transition-state theory on PBEsol gives a single lead atom on the (110) face of rhodium (remark: the same calculation in r2SCAN+rVV10 missed its lab check on barriers) a rate per path of hopping in the second easiest direction (25 °C) of 3.7e-08 s⁻¹, a rate per path of hopping in the second easiest direction (100 °C) of 0.00032 s⁻¹, a rate per path of hopping in the second easiest direction (250 °C) of 9.7 s⁻¹ and a rate per path of hopping in the second easiest direction (400 °C) of 3000 s⁻¹.

HSE06 predicts that a substitutional selenium impurity at the oxygen site in bixbyite indium(III) oxide (Ia-3, no. 206) (+4 charge state, Se relaxes to an interstitial-like position next to the vacated site) has a distance from Se to O (the 2 nearest O among the neighbors of Se and of its starting site) of 1.76 Å, a stretching force constant between Se and O (the 2 nearest O among the neighbors of Se and of its starting site) of 21.3 eV/Å², a distance from Se to In (the nearest In among the neighbors of Se and of its starting site) of 2.63 Å, a stretching force constant between Se and In (the nearest In among the neighbors of Se and of its starting site) of 6.4 eV/Å², a distance from Se to In (the 2nd nearest In among the neighbors of Se and of its starting site) of 3.03 Å and a stretching force constant between Se and In (the 2nd nearest In among the neighbors of Se and of its starting site) of 2.0 eV/Å².

r2SCAN+rVV10 gives the etch step *OH + *OH → *O + H2O(g) (H2O forming from OH and a neighbouring OH; once the site has reacted with 2 HCl) on bare IrO2(110) (1.20 nm² cell) (remark: not checked against measurements; its electronic state is in doubt; the initial surface may have a lower form) a reaction energy (to the adsorbed products, before desorption) of 1.47 eV.

r2SCAN gives a nitrogen–silicon defect pair (N<sub>O</sub>–Si<sub>Hf</sub>) in ordered Hf<sub>0.5</sub>Zr<sub>0.5</sub>O<sub>2</sub> (Pc, no. 7) (polar orthorhombic phase, Hf and Zr in alternate (001) planes, charge +2, at a 4-fold site of O, C1 symmetry, local vibrational mode: the 3rd highest of 4, mainly a stretch of O-Si) (remark: its lab check passed, but had no case like this) an isotope shift of the harmonic wavenumber (³⁰Si in place of ²⁸Si at the defect's Si) of -9.4 cm-1 and an isotope shift of the harmonic wavenumber (¹⁸O in place of ¹⁶O at an O 1.65 Å from the defect's Si) of -12.2 cm-1.

transition-state theory on HSE06-D3(BJ)//r2SCAN+rVV10 predicts that the etch step *NH + HF(g) → F (on 1 Al) + *NH-H (HF splitting its H-F bond) on (10-10) surface of AlN capped with one OH on each top-layer Al and one H on each top-layer N (0.93 nm² supercell) (remark: not checked against measurements; the surface is metastable, as it has a lower form) has a log10 of the rate of crossing the barrier in s⁻¹ (from the gas at 1 Torr, per free site, 250 °C) of -9.6, a log10 of the rate of crossing the barrier in s⁻¹ (from the gas at 1 Torr, per free site, 600 °C) of -4.9, a log10 of the rate constant of crossing the barrier in s⁻¹ (from the adsorbed state, 25 °C) of -19.6, a log10 of the rate constant of crossing the barrier in s⁻¹ (from the adsorbed state, 250 °C) of -6.0 and a log10 of the rate constant of crossing the barrier in s⁻¹ (from the adsorbed state, 600 °C) of 1.3.

HSE06 on r2SCAN geometries predicts that ZnO (P63mc) at a doping level of 1.2×10²¹ cm⁻³ (2.78% substitution of Zn by Tl) (without spin-orbit coupling, periodic arrangement of neutral dopant atoms, undoped bulk r2SCAN cell dimensions) (remark: not checked against measurements; its carriers are neither clearly free nor bound) has a shift of the valence band edge on doping (aligned at the host's cores) of 0.004 eV, a spectral weight kept by the valence band edge of 96 % and a share of the valence band edge on Tl of 0.4 %.

r2SCAN predicts that an O atom (bonded to 4 In; 3.28 Å from the defect) at an O vacancy holding one H (charge +1; as H on metal; the missing O was bonded to 4 In; nearest metals In at 2.1 Å, In at 2.2 Å, In at 2.3 Å, In at 2.8 Å and In at 3.8 Å) in a-In–Ga–Zn–O with cation ratio In:Ga:Zn = 4:1:1 (remark: such values missed their lab check; a learned potential made the glass) has a quadrupole coupling C_Q of ¹⁷O of -3.08 MHz and a field-gradient asymmetry η of 0.20.

B2GP-PLYP-D3(BJ)//ωB97X-D3(BJ) predicts that the gas-phase dissociative ionization e⁻ + CoCp(CO)(py) → CoCp(py)⁺ + CO + 2 e⁻ (py: pyridine) (remark: not checked against measurements; a ground state's spin is unsure; spin-contaminated) has a thermochemical threshold energy at 0 K of 6.32 eV.

RPBE//rev-vdW-DF2 predicts that SiHCl<sub>3</sub>* scission to SiHCl<sub>2</sub>* + Cl* on Si-terminated Mo<sub>3</sub>Si (110) precovered by 8.9 Cl nm⁻² (supercell area of 1.35 nm²) (remark: the layer rearranges into a higher form than its reference, and a lower one may exist; the saddle has no imaginary mode on a rigid slab; the surface itself rearranges; DFT didn't follow the whole path; the saddle is mainly another motion than the bond's breaking) has a reverse activation barrier from the separately adsorbed products of 0.95 eV.

r2SCAN molecular dynamics gives one impact of a neutral 25 eV N atom on reconstructed clean β-Si<sub>3</sub>N<sub>4</sub>(0001) (perpendicular impact on a slab at 0 K, lateral offsets of 1.78 Å from N lying 0.8 Å below the uppermost host atom and 0.46 Å from Si lying 1.9 Å below it, depth negative above that atom) (remark: one trajectory, not a mean) a distance from the projectile to its nearest atom (at 0.5 fs) of 3.06 Å, a distance from the projectile to its nearest atom (at 3.9 fs) of 2.57 Å, a distance from the projectile to its nearest atom (at 7.3 fs) of 2.17 Å, a distance from the projectile to its nearest atom (at 10.7 fs) of 1.75 Å, a distance from the projectile to its nearest atom (at 14.8 fs) of 1.18 Å and a distance from the projectile to its nearest atom (at 15.3 fs) of 1.16 Å.

DD-PBE0 on HSE06 geometries predicts that a silicon–vacancy defect pair (Si<sub>Al</sub>–Vac<sub>O</sub>) in theta-aluminum oxide (charge 0, spin 1/2, on the Al site with 4 O at a mean 1.77 Å and the O site with 3 Al at a mean 1.79 Å, about C1 symmetry, nucleus: Al with 3 O at 1.81 to 1.87 Å and 1 Si at 2.45 Å, 2.99 Å from the atom with the most spin) (remark: the isotropic part lacks core polarization) has an isotropic ²⁷Al hyperfine coupling a of 47.9 MHz and an axial ²⁷Al hyperfine coupling b (A∥ = a + 2b) of 17.8 MHz.

PBEsol predicts that the band of the Mo-O stretch of O bonded to Mo (the lower in wavenumber of 2 such; one mode per cell) at the reacting site after the step S-H* + MoO2Cl2 → S-MoO2Cl* + HCl on Ge(100)-(2×1), with one SH and one H on each dimer, and every SH on the same side of the row (1.3 nm² cell) (remark: the product may have lower forms) has a harmonic wavenumber of 907 cm-1.

r2SCAN with HSE06 band edges gives Bi on Li's site in ferroelectric LiTaO3 (R3c) (with the pure elements as reservoirs) (remark: not checked against measurements) a formation energy with Fermi level in mid gap of 3.02 eV and a most stable charge with Fermi level in mid gap of 2 e.

HSE06 predicts that a substitutional bromine impurity at the oxygen site in tetragonal BTO (P4mm, no. 99) (lattice site of multiplicity 1 and Wyckoff letter b, bonded to 2 Ti, bond lengths averaging 2.05 Å) (remark: the perfect host is probably unstable at 0 K; this method missed its lab check on levels) has a zero phonon line (hole capture at charge 0) of 3.20 eV, a relaxation energy (hole capture at charge 0) of 0.75 eV, a mean phonon energy (hole capture at charge 0) of 80 meV, a lower bound on the Huang Rhys factor (hole capture at charge 0) of 9.3, a classical barrier to nonradiative capture (hole capture at charge 0) of 2.01 eV and an emission peak if radiative (hole capture at charge 0) of 2.45 eV.

rev-vdW-DF2//r2SCAN+rVV10 gives MoCl<sub>5</sub> adsorbate on Si–CH<sub>3</sub>-functionalized α-cristobalite SiO<sub>2</sub>(101) (Si–CH<sub>3</sub>: 4.9 nm⁻²) (undissociated, 0.61 molecules/nm²) (remark: not checked against measurements; at best metastable, as a reacted form is lower in r2SCAN+rVV10) an adsorption energy (negative if bound) of -0.34 eV.

HSE06 on r2SCAN geometries predicts that an O atom (bonded to 2 In and 1 Ga at 1.84 to 2.15 Å) in amorphous In-Ga-O with In:Ga = 2:1 (melt-quench model no. 3, without defects) (remark: such values missed their lab check; a learned potential made the glass) has a quadrupole coupling C_Q of ¹⁷O of 4.03 MHz.